First-principles data

| Compound | Symmetry | System | Method | Remark | Result |
|---|---|---|---|---|---|
| (100) Ir4CuGa3 surface | I4/mmm | film thickness 10.6 Å | HSE06 | - | calculated E_g 0.0 eV |
| (001) MgV4S8 surface | F-43m | film thickness 9.7 Å | r²SCAN | - | surface energy σ 0.3 J/m2 |
| CsCl-type CaPd | Pm-3m | - | PBEsol | - | density of states within about 0.4 eV of the Fermi energy 0.377 states/eV per atom |
| Ir3RhIn4 | I4/mmm | neutral point defect Va_Ir (8-fold site), supercell of 32 atoms | r²SCAN | - | density of states within about 0.4 eV of the Fermi energy 0.456 states/eV per atom |
| K3TiTa2O9 | P-3m1 | neutral Ti-on-K antisite (site 1 of 2), 30-atom cell, from the pure elements | SevenNet-0 (machine-learned potential) | doubtful | formation energy E_f -3.9 eV |
| ordered Mg0.25Cd0.75S0.75Te0.25 | Cm | point defect Sb_Te (next to 3 Cd and 1 Mg), 1 of 4 replaced | PBEsol | - | substitution energy E_sub 1.5 eV |
| SrCa2LaIr | P2/m | point defect Pt_Ir, 1 of 6 replaced | vdW-DF-cx | - | density of states within about 0.4 eV of the Fermi energy 0.688 states/eV per atom |
| (110) Ti2Nb2CN3 surface | P4mm | film thickness 10.8 Å | HSE06 | - | density of states within about 0.2 eV of the Fermi energy 0.307 states/eV per atom |
| Zr8Ge2C3N3 | P-3m1 | neutral point defect C_N (site 2 of 2), supercell of 48 atoms | PBEsol | - | density of states within about 0.4 eV of the Fermi energy 0.279 states/eV per atom |
| ZnSiO3 ilmenite | - | point defect Rh_Si, 1 of 8 replaced | PBEsol | - | net μ_spin per cell 1 μB; largest atomic spin magnetic moment 0.478 μB |
| (100) LaCoNiP2 surface | I-4m2 | film thickness 7.6 Å | r2SCAN+rVV10 | - | net magnetic moment μ 0.1 μB per atom |
| ZrMn6Sn6 | P6/mmm | point defect Cd_Sn (site 2 of 3), 1 of 18 replaced | PBEsol | - | density of states within about 0.4 eV of the Fermi energy 0.612 states/eV per atom; DOS spin polarization near E_F -0.93 %; net μ_spin per cell 37.79 μB; largest atomic spin magnetic moment 2.296 μB |
| (11-20) TaNb2WC4 surface | R3m | film thickness 6.3 Å | HSE06 | doubtful: it includes the strain energy of another functional's geometry | surface energy σ 3.1 J/m2 |
| (110) MoPAs surface | C2/m | film thickness 8.9 Å | r2SCAN+SOC | doubtful: it includes the strain energy of another functional's geometry | surface energy σ 1.3 J/m2 |
| Sc2MnS4 | C2/m | point defect N_S (4-fold site), 1 of 16 replaced | LDA | doubtful: it includes the strain energy of another functional's geometry | substitution energy E_sub 1.3 eV |
| TaTiCo6 | Pmm2 | - | SevenNet-0 (machine-learned potential) | doubtful: it relaxed to a cell whose proportions differ from the given one's by over 8% | V/N 12 Å3/atom |